Within r²SCAN on HSE06 geometries, the Hᵢ–Pt_Si center in diamond cubic elemental silicon (charge 0, spin 1/2, about Cs symmetry, nucleus: Si with 4 Si at 2.33 to 2.36 Å, 3.91 Å from the atom with the most spin, mean of 2 alike) (remark: the isotropic part lacks core polarization) is found to have an isotropic ²⁹Si hyperfine coupling a of -16.4 MHz and an axial ²⁹Si hyperfine coupling b (A∥ = a + 2b) of -3.76 MHz.
Within r²SCAN on HSE06 geometries, an As_N center in β-trisilicon tetranitride [P6₃/m] (charge -1, spin 1/2, on the N site with 3 Si at a mean 1.74 Å, about C1 symmetry, nucleus: Si with 4 N at 1.72 to 1.80 Å and 1 Si at 2.44 Å, 2.44 Å from the atom with the most spin) (remark: this charge is never the stable one; the isotropic part lacks core polarization) is found to have an isotropic ²⁹Si hyperfine coupling a of -40.6 MHz and an axial ²⁹Si hyperfine coupling b (A∥ = a + 2b) of -17.1 MHz.
Within DFT-HSE06, interstitial C in 3C-SiC [F-43m] (3C polytype, charge 0, spin 1, about D2d symmetry, nucleus: Si with 4 C at 1.78 to 1.89 Å, 1.78 Å from the atom with the most spin, mean of 4 alike) (remark: the isotropic part lacks core polarization) is found to have an isotropic ²⁹Si hyperfine coupling a of -47.8 MHz and an axial ²⁹Si hyperfine coupling b (A∥ = a + 2b) of -4.18 MHz.